| Compound | Case | Theory | Remark | Bader charge of the Ar atom in charge state +2 [e] |
|---|---|---|---|---|
| C-type lanthanum(III) oxide | Ar interstitial defect | DFT-r2SCAN | the guest may have taken a host atom's site | -0.04 |